Calculated properties

PtNiGe2(010) [P21/m], 7.3 Å film by DFT (PBE) → work function 4.63 eV